Computed values

* amorphous SiO$_2$ surface with an OH density of 4.1 nm⁻², reaction O-H* + MoO2Br2 → O-MoO2Br* + HBr at a full inhibitor layer of bis(dimethylamino)dimethylsilane (bound by SiMe2(NMe2)2 + H* → SiC4H12N* + C2H7N; 2.1 per nm²), 1.45 nm² supercell: r2SCAN+rVV10 (remark: an unconfirmed saddle; one patch of a glass that a learned potential made; the slab has a lower form) reacting H-Br distance at the transition state 1.53 Å, reacting Mo-O distance at the transition state 2.04 Å, reacting O-H distance at the transition state 1.42 Å, reacting Mo-Br distance at the transition state 3.59 Å